Simulation summary

| Crystal | System | Method | Remark | Result |
|---|---|---|---|---|
| amorphous Al3O3N | one Kr atom, at one cell's bottleneck, centred 2 Å from the nearest atom of the undisturbed glass, closest contact Kr to Al 2.44 Å, at the transition state | r2SCAN+rVV10 | a learned potential made the glass; bonds of the glass change; what the saddle joins is unconfirmed; the top is approximate, as no saddle converged | Bader charge of Kr -0.09 e; largest displacement of an atom of the glass 1.42 Å; strain energy of the glass 2.52 eV; strain energy that stays once the gas is removed 0.34 eV |
| Ga<sub>2</sub>O<sub>3</sub> in non-crystalline form | one Kr atom, at one cell's bottleneck, in a ring of 6 Ga and 6 O atoms, centred 1.96 Å from the nearest atom of the undisturbed glass, closest contact Kr to O 2.52 Å, at the transition state | r2SCAN+rVV10 | a learned potential made the glass; bonds of the glass change; the barrier is only a lower bound for its path; a lower path may be missing | Bader charge of Kr 0.00 e; largest displacement of an atom of the glass 1.53 Å; strain energy of the glass 3.14 eV; strain energy that stays once the gas is removed 1.71 eV |
| Zr<sub>2</sub>Al<sub>2</sub>O<sub>7</sub> in non-crystalline form | one Kr atom, at one cell's bottleneck, in a ring of 2 Al, 3 Zr and 5 O atoms, centred 1.44 Å from the nearest atom of the undisturbed glass, closest contact Kr to O 2.47 Å, at the transition state | r2SCAN+rVV10 | a learned potential made the glass; bonds of the glass change; a lower path may be missing | Bader charge of Kr 0.01 e; largest displacement of an atom of the glass 1.23 Å; strain energy of the glass 4.14 eV |
| amorphous La2Si2O7 | one Kr atom, at one cell's bottleneck, centred 1.75 Å from the nearest atom of the undisturbed glass, closest contact Kr to O 2.71 Å, at the transition state | r2SCAN+rVV10 | a learned potential made the glass; bonds of the glass change; what the saddle joins is unconfirmed; one of the path's saddles is unconfirmed, so the barrier may be too low; a lower path may be missing | Bader charge of Kr 0.03 e; largest displacement of an atom of the glass 1.52 Å; strain energy of the glass 2.10 eV |
| InGaZnO<sub>4</sub> in non-crystalline form | one Kr atom, static, min.-energy site, 1 cell, d(center–nearest atom) = 2.09 Å in pristine glass, min. contact d(Kr···O) = 2.74 Å | r2SCAN+rVV10 | a learned potential made the glass; bonds of the glass change | Bader charge of Kr 0.01 e; largest displacement of an atom of the glass 0.97 Å; strain energy of the glass 1.13 eV; strain energy that stays once the gas is removed 0.07 eV |